Simulation summary

MgScNiCu (F-43m), (110) surface, 4.4 Å film by TASK => calculated electronic band gap 0.00 eV